Simulation summary

Calculations on the interface between a-AlO0.6N0.6 and 1L-MoTe2 with DFT (r2SCAN) (remark: a learned potential made the glass; this method failed its lab check) yield an insulator density of 3.007 g/cm³ and an insulator's optical permittivity of 3.534.
With DFT (r2SCAN), we obtain for the interface between a-Al0.7Ta0.3O1.8 and SiGe3 (remark: a learned potential made the glass; this method failed its lab check) an insulator density of 4.653 g/cm³ and an insulator's optical permittivity of 3.093.
Calculations on the interface between a-Sc0.9Al0.1O1.5 and 1L-MoS2 with DFT (r2SCAN) (remark: a learned potential made the glass; this method failed its lab check) yield an insulator density of 3.614 g/cm³ and an insulator's optical permittivity of 4.056.
With DFT (r2SCAN), we obtain for amorphous Sr0.7Hf0.3O1.3 on InGaSb2 (remark: a learned potential made the glass; this method failed its lab check) an insulator density of 5.565 g/cm³ and an insulator's optical permittivity of 3.302.
Calculations on the interface between a-Al0.9Si0.1O1.55 and 1L-MoS2 with DFT (r2SCAN) (remark: a learned potential made the glass; this method failed its lab check) yield an insulator density of 2.859 g/cm³ and an insulator's optical permittivity of 2.587.
With DFT (r2SCAN), we obtain for amorphous Al0.9Ta0.1O1.6 on InGaSb2 (remark: a learned potential made the glass; this method failed its lab check) an insulator density of 3.754 g/cm³ and an insulator's optical permittivity of 2.881.
With DFT (r2SCAN), we obtain for the interface between a-Ti0.8Zn0.2O1.8 and 1L-WS2 (remark: a learned potential made the glass; this method failed its lab check) an insulator density of 3.686 g/cm³ and an insulator's optical permittivity of 4.584.
Calculations on the interface between a-Sr0.8Nb0.2O1.3 and gallium nitride with DFT (r2SCAN) (remark: a learned potential made the glass) yield an insulator density of 4.318 g/cm³ and an insulator's optical permittivity of 3.307.
Calculations on the interface between a-Ti0.9Y0.1O1.19N0.51 and SiGe3 with DFT (r2SCAN) (remark: a learned potential made the glass; this method failed its lab check) yield an insulator density of 3.817 g/cm³ and an insulator's optical permittivity of 6.034.
With DFT (r2SCAN), we obtain for the interface between a-Sr0.9Mg0.1O and gallium nitride (remark: a learned potential made the glass) an insulator density of 4.232 g/cm³ and an insulator's optical permittivity of 3.309.
With DFT (r2SCAN), we obtain for the interface between a-Al0.9Ti0.1O1.55 and 1L-WS2 (remark: a learned potential made the glass; this method failed its lab check) an insulator density of 2.996 g/cm³ and an insulator's optical permittivity of 2.856.
With DFT (r2SCAN), we obtain for the interface between a-Al0.9Hf0.1O1.55 and 1L-WS2 (remark: a learned potential made the glass; this method failed its lab check) an insulator density of 3.883 g/cm³ and an insulator's optical permittivity of 2.891.
With DFT (r2SCAN), we obtain for the interface between a-Sc0.9B0.1O1.5 and gallium antimonide (remark: a learned potential made the glass; this method failed its lab check) an insulator density of 3.549 g/cm³ and an insulator's optical permittivity of 4.021.
Calculations on the interface between a-Al0.8Y0.2O1.5 and germanium with DFT (r2SCAN) (remark: a learned potential made the glass; this method failed its lab check) yield an insulator density of 3.554 g/cm³ and an insulator's optical permittivity of 2.969.
With DFT (r2SCAN), we obtain for the interface between a-Al0.7Zn0.3O1.35 and 4H-SiC (remark: a learned potential made the glass) an insulator density of 3.555 g/cm³ and an insulator's optical permittivity of 2.878.
Calculations on the interface between a-Al2Ca2O5 and 4H-SiC with DFT (r2SCAN) (remark: a learned potential made the glass) yield an insulator density of 2.852 g/cm³ and an insulator's optical permittivity of 2.837.